Computed values

According to r²SCAN, Sn2Pt4La (space group I4/mcm, #140) has an electric field gradient Vzz at La of 21.9 ×10²¹ V/m², a La-site field-gradient asymmetry parameter of 0.00, a size of the La NMR quadrupolar coupling CQ of 109 MHz, a highest La NQR frequency of 23.3 MHz, an electric field gradient Vzz at Sn of -9.61 ×10²¹ V/m² and a Sn-site field-gradient asymmetry parameter of 0.88.

According to r²SCAN, IrPdF6 (space group P-31c, #163) has an electric field gradient Vzz at F of 18.4 ×10²¹ V/m² and a F-site field-gradient asymmetry parameter of 0.35.